DFT results

HSE06 hybrid DFT run on monoclinic LaMg2Zn2 (C2/m, no. 12) (remark: doubtful: it relaxed to a cell whose proportions differ from the given one's by over 8%) finished: lowest optical phonon frequency at Γ (imaginary shown as negative) = 90.90 cm^-1
SevenNet-0 (machine-learned potential) run on tetragonal Ti3Mn2Pd (P4/mmm, no. 123), constrained to the Hf3Mn2Pd lattice finished: lowest optical phonon frequency at Γ (imaginary shown as negative) = -66.75 cm^-1
MEAM (force field) run on orthorhombic V5Pd (Cmmm, no. 65), -0.75% [001] uniaxial strain (remark: doubtful: it relaxed to a cell whose proportions differ from the given one's by over 8%) finished: lowest optical phonon frequency at Γ (imaginary shown as negative) = 141.0 cm^-1
vdW-DF3-opt1 run on tetragonal Sc3LiAl2 (P4/mmm, no. 123) finished: lowest optical phonon frequency at Γ (imaginary shown as negative) = 108.1 cm^-1
r2SCAN meta-GGA run on AgBSe2 (Cc), at 8 GPa finished: lowest optical phonon frequency at Γ (imaginary shown as negative) = 49.99 cm^-1
r2SCAN meta-GGA run on Hg3Zn2Se5 (Imm2) finished: lowest optical phonon frequency at Γ (imaginary shown as negative) = 17.92 cm^-1, mean κ_lat (T = 300 K) = 0.841 W m⁻¹ K⁻¹, mean κ_lat of the monoisotopic crystal at room temperature = 0.845 W m⁻¹ K⁻¹
HSE12s run on tetragonal Ta3WMo2 (P4/mmm, no. 123) finished: lowest optical phonon frequency at Γ (imaginary shown as negative) = 52.66 cm^-1
MACE-MPA-0 (machine-learned potential) run on orthorhombic Fe4GaAlSn2 (Pmmm, no. 47) (remark: doubtful: it relaxed to a cell whose proportions differ from the given one's by over 8%) finished: lowest optical phonon frequency at Γ (imaginary shown as negative) = 15.23 cm^-1
PBEsol+D3 run on PSF3 (Pmn21), at 0.5 GPa finished: lowest optical phonon frequency at Γ (imaginary shown as negative) = 67.26 cm^-1
DFT (PBEsol) run on CuAgGeS2Te (Cm) finished: lowest optical phonon frequency at Γ (imaginary shown as negative) = 41.75 cm^-1
r2SCAN meta-GGA run on tetragonal Ba4H4IBr3 (I4mm, no. 107) finished: lowest optical phonon frequency at Γ (imaginary shown as negative) = 59.88 cm^-1, average high-frequency dielectric constant = 3.780, orientationally averaged refractive index in the long-wavelength limit = 1.944, signed birefringence (n_ε − n_ω) = -0.013
MACE-MPA-0 (machine-learned potential) run on tetragonal BeZn4STe4 (I-4, no. 82) finished: lowest optical phonon frequency at Γ (imaginary shown as negative) = 64.56 cm^-1
vdW-DF-cx run on tetragonal SrMg2Sn2 (I4/mmm, no. 139) finished: lowest optical phonon frequency at Γ (imaginary shown as negative) = 52.08 cm^-1
HSE06 hybrid DFT run on monoclinic Zn2HfO4 (C2/m, no. 12) finished: lowest optical phonon frequency at Γ (imaginary shown as negative) = 83.32 cm^-1
DFT (PBEsol) run on tetragonal Hg2PbGeP4 (I-4, no. 82) finished: lowest optical phonon frequency at Γ (imaginary shown as negative) = 35.34 cm^-1
r2SCAN meta-GGA run on BaCu2HfTe4 (I222) finished: lowest optical phonon frequency at Γ (imaginary shown as negative) = -44.84 cm^-1, average high-frequency dielectric constant = 7.507, orientationally averaged refractive index in the long-wavelength limit = 2.740
r2SCAN meta-GGA run on orthorhombic Ba2Zr2AsP (Imma, no. 74) finished: lowest optical phonon frequency at Γ (imaginary shown as negative) = 55.58 cm^-1
SevenNet-0 (machine-learned potential) run on tetragonal Ca4PBiO (I4mm, no. 107) finished: lowest optical phonon frequency at Γ (imaginary shown as negative) = 59.58 cm^-1
HISS run on YTi2N3 (P-3m1) finished: lowest optical phonon frequency at Γ (imaginary shown as negative) = 158.4 cm^-1
vdW-DF2 run on trigonal In2Ga2PSb3 (P3m1, no. 156) finished: lowest optical phonon frequency at Γ (imaginary shown as negative) = 26.92 cm^-1
PET-MAD-S 1.6 (machine-learned potential) run on SrSnF6 (R-3) finished: lowest optical phonon frequency at Γ (imaginary shown as negative) = 92.87 cm^-1
CHGNet 0.3.0+D3(BJ) (machine-learned potential) run on rhombohedral KSc2FeO6 (R-3, no. 148) finished: lowest optical phonon frequency at Γ (imaginary shown as negative) = 39.47 cm^-1
PET-OMat-S (machine-learned potential) run on rhombohedral In2Al5As4Bi3 (R3m, no. 160) finished: lowest optical phonon frequency at Γ (imaginary shown as negative) = 19.41 cm^-1
HSE06 hybrid DFT run on rhombohedral AuSn2Sb (R-3m, no. 166), (0001) in-plane biaxial strain of +1% finished: lowest optical phonon frequency at Γ (imaginary shown as negative) = 61.63 cm^-1
DFT (PBEsol) run on orthorhombic WO3 (Pbcn, no. 60), +1% uniaxial deformation along [100], cell otherwise fixed finished: lowest optical phonon frequency at Γ (imaginary shown as negative) = 33.26 cm^-1
PET-OMat-S (machine-learned potential) run on rhombohedral LiFeF6 (R-3, no. 148), applied [0001]–[11-20] shear of +5.4% finished: lowest optical phonon frequency at Γ (imaginary shown as negative) = 84.28 cm^-1
DFT (PBEsol) run on hexagonal Sc2S (P63mc, no. 186) finished: lowest optical phonon frequency at Γ (imaginary shown as negative) = 66.04 cm^-1
HSE06 hybrid DFT run on tetragonal ScPd2Zn (P4/mmm, no. 123) finished: lowest optical phonon frequency at Γ (imaginary shown as negative) = 112.6 cm^-1
EAM (force field) run on L12 PtPd3 finished: lowest optical phonon frequency at Γ (imaginary shown as negative) = 121.3 cm^-1
r2SCAN meta-GGA run on Hf3N4 (Fd-3m) finished: lowest optical phonon frequency at Γ (imaginary shown as negative) = 64.47 cm^-1
r2SCAN+D3(BJ) run on ZrSSe (P21/m), -0.75% biaxial strain in the (100) plane finished: lowest optical phonon frequency at Γ (imaginary shown as negative) = 69.27 cm^-1
DFT (PBEsol) run on cubic Cd3GeN (Pm-3m, no. 221), constrained to the Mg3GeN lattice finished: lowest optical phonon frequency at Γ (imaginary shown as negative) = -35.85 cm^-1